Calculated properties

Compound & Symmetry & Functional & Lattice constant a [Å] & experiment \\
\hline
C15 HfV₂ & Fd-3m, No. 227 & optB86b-vdW & 7.250 & a = 7.4 Å (C15 Laves, 298 K) \\